Computed values

| Formula | Symmetry | Method | Remark | E_form [eV per atom] |
|---|---|---|---|---|
| CsTl2NbTe3Se | Cm | PBEsol | - | -0.50 |
| In4Ga4Se7Te | Pm | r2SCAN+D3(BJ) | - | -0.62 |
| Sr4Pt2Cd6Al7Ga | I-42m | HSE06 | - | -0.37 |
| ScZr2Rh4Zn | R-3m | BEEF-vdW | doubtful: it includes the strain energy of another functional's geometry | -0.83 |
| Sc3RuGa2Al2Zn | Amm2 | LDA | doubtful: it includes the strain energy of another functional's geometry | -0.59 |
| NbW5Ga2 | P-4m2 | PBEsol | - | -0.04 |
| La6GeSe5 | C2/m | HSE06 | doubtful: it includes the strain energy of another functional's geometry | -2.06 |
| K5LiSbAs | R3m | HSE06 | - | -0.45 |